- Ru(0001) covered by one pseudomorphic Pt monolayer: PBEsol (remark: the added element's arrangement is assumed) WF 5.62 eV